Simulation summary

Formula; System; Functional; Remark; Result
C on O's site with added H near the interface of amorphous SiO2 on amorphous InGaZnO4; 2.2 Å into the amorphous InGaZnO4 from interface 2; r2SCAN; "one site in one model; a metastable level in HSE06; the glass itself may hold the carrier; includes a wider rearrangement of the stack; the same calculation in HSE06 missed its lab check"; (+2/+1) charge transition level above the VBM of amorphous InGaZnO4 1.29 eV
N_O near the a-Al2O3/a-InGaZnO4 interface; d = 6.6 Å from interface 2 into a-InGaZnO4, first shell 2 Ga / 1 In / 1 Zn; r2SCAN; "one site in one model; a metastable level in HSE06; the glass itself may hold the carrier; includes a wider rearrangement of the stack; the same calculation in HSE06 missed its lab check"; (0/-1) charge transition level above the VBM of amorphous InGaZnO4 0.35 eV